DFT results

PBEsol gives substitutional Hf on the Ag site at the 1/2⟨110⟩ edge dislocation in Ag (space group Fm-3m, #225) (b = 1/2⟨110⟩, line direction ⟨112⟩, slip plane (111), defect spacing of 9.9 Å along the line) a nearest-neighbor distance of Hf in the bulk of 2.88 angstrom and a Lowdin charge of Hf, bulk of -0.29 e.